First-principles data

formula, case, method, "d(C_ads–Ir_surf), shortest [Å]"
C adatom on Ir(111) precovered with 3.9 CO per nm², simulation cell of 1.03 nm² in the surface plane, rev-vdW-DF2, 1.94